First-principles data

Q: What does HISS give for an interstitial H2O (molecular or as 2 OH) in a-In-Ga-Zn-O with In:Ga:Zn = 3:2:1 (at a site beside a void where it rests at charge 0 as two hydroxyls, with O bonded to Ga at 1.88 Å, In at 2.24 Å, and O bonded to Ga at 1.98 Å, In at 2.19 Å, In at 2.37 Å) (remark: a learned potential made the glass; not checked against measurements, and a related check on crystals missed; one site in one model)?
A: The ΔE(molecule → 2 OH) is -1.00 eV.

Q: What does ωB97M-V//PBE0-D3(BJ) give for the gas-phase reaction [Sn(OiPr)2]2 → 2 Sn(OiPr)2 (remark: not checked against measurements)?
A: The dissociation enthalpy ΔH at 298 K is 178.5 kJ mol⁻¹, the reaction Gibbs free energy at 298 K and 1 bar is 108 kJ mol⁻¹, the reaction Gibbs free energy at 500 K and 1 bar is 60 kJ mol⁻¹ and the reaction Gibbs free energy at 700 K and 1 bar is 14 kJ mol⁻¹.